Calculated properties

Within PBEsol, La<sub>4</sub>MnOSe<sub>6</sub> (space group P6<sub>3</sub>mc, hexagonal) is found to have a maximum atom-resolved spin moment of 4.176 μB. Within PBEsol, a neutral sulfur vacancy defect (Vac<sub>S</sub>) in sodium gold sulfide (NaAuS) (space group P6<sub>3</sub>/mmc, hexagonal) (24-site supercell) is found to have a maximum atom-resolved spin moment of 0.001 μB. magnesium chromium cobalt sulfide (Mg<sub>2</sub>CrCo<sub>3</sub>S<sub>8</sub>) (space group R-3m, rhombohedral) was studied in r2SCAN (remark: not the ground state), where its maximum atom-resolved spin moment equals 2.815 μB. cesium rubidium rhodium oxide (Cs<sub>2</sub>Rb<sub>2</sub>RhO<sub>4</sub>) (space group Cm, monoclinic) was studied in TASK, where its maximum atom-resolved spin moment equals 1.654 μB. Within r2SCAN, H<sub>2</sub>Cu<sub>3</sub>O<sub>2</sub>F<sub>4</sub> (space group P2<sub>1</sub>/c, monoclinic) (remark: not the ground state) is found to have a maximum atom-resolved spin moment of 0.759 μB. V<sub>4</sub>O<sub>3</sub>F<sub>5</sub> (space group Imm2, orthorhombic) was studied in SOGGA, where its maximum atom-resolved spin moment equals 2.275 μB. Within r²SCAN+rVV10, NiTa2F12 (space group P-1) is found to have a maximum atom-resolved spin moment of 1.775 μB. Within HSE06, Re replacing Sn in rock-salt SnTe (1 of 16 replaced) is found to have a maximum atom-resolved spin moment of 0.802 μB. Within HSE06, the (010) surface of vanadium gallium oxide (VGaO<sub>3</sub>) (space group Cmcm, orthorhombic) (6.0 Å thick) (remark: not the ground state) is found to have a maximum atom-resolved spin moment of 1.626 μB. Cs2NaCrF6 (space group Fm-3m) was studied in HSEsol, where its maximum atom-resolved spin moment equals 2.591 μB. The (110) surface of Ta-Ru-Fe-Al compound TaRuFeAl (space group F-43m, cubic) (4.2 Å thick) was studied in PBEsol+SOC, where its maximum atom-resolved spin moment equals 1.253 μB and its max. abs. orbital moment on a single atom equals 0.071 μB. A two-dimensional crystal of TlCrO<sub>2</sub>Cl<sub>2</sub> (space group Pmm2, orthorhombic) (1-layer-thick film) was studied in HSE06, where its maximum atom-resolved spin moment equals 2.927 μB. A (100) slab of FeSb<sub>2</sub>O<sub>6</sub> (thickness ≈ 9 Å, S substituted for the outermost O) was studied in PBEsol, where its maximum atom-resolved spin moment equals 3.667 μB. Mn5PtNi6 (space group Pmmm) was studied in HISS, where its maximum atom-resolved spin moment equals 4.130 μB. Within HSE06, the (100) surface of plutonium ruthenium silicide (PuRu<sub>2</sub>Si<sub>2</sub>) (space group I4/mmm, tetragonal) (4.1 Å thick) (remark: doubtful: the result may have an error that comes from the set-up or the analysis) is found to have a maximum atom-resolved spin moment of 4.877 μB. Within r²SCAN+rVV10, a neutral indium vacancy defect (Vac<sub>In</sub>) (site 7 of 7) in In<sub>7</sub>P<sub>2</sub>Sb<sub>5</sub> (space group Cm, monoclinic) (42-site supercell) is found to have a maximum atom-resolved spin moment of 0.529 μB. CuIrCl6 (space group C2/m) was studied in HSEsol, where its maximum atom-resolved spin moment equals 0.642 μB. CuGeO<sub>3</sub>(010) (space group P2<sub>1</sub>/c, monoclinic) (6.8 Å thick) was studied in LDA, where its maximum atom-resolved spin moment equals 0.000 μB. The (110) surface of CrFeSi (space group F-43m) (5.6 Å film) was studied in r²SCAN+SOC (remark: doubtful), where its maximum atom-resolved spin moment equals 2.941 μB and its max. abs. orbital moment on a single atom equals 0.025 μB. AmOBr (space group P4/nmm, tetragonal) was studied in HSE06, where its maximum atom-resolved spin moment equals 5.368 μB. Within MS-B86bl, Mg<sub>11</sub>CrSi<sub>12</sub>O<sub>36</sub> (space group Imm2, orthorhombic) is found to have a maximum atom-resolved spin moment of 3.695 μB. Within PBEsol, K3ErV2O8 (space group P-3m1) is found to have a maximum atom-resolved spin moment of 2.884 μB. Within r²SCAN+rVV10, Co<sub>2</sub>P<sub>2</sub>O<sub>7</sub>(010) (space group P2<sub>1</sub>/c, monoclinic) (14.5 Å thick) (remark: not the ground state) is found to have a maximum atom-resolved spin moment of 2.671 μB. A neutral hydrogen vacancy defect (Vac<sub>H</sub>) (site 3 of 4) in AgCN<sub>4</sub>H<sub>4</sub> (space group P-1, triclinic) (40-site supercell) was studied in MVS (remark: doubtful: differences from other cells or methods may come from unequal k-meshes, smearings or other settings), where its maximum atom-resolved spin moment equals 0.425 μB.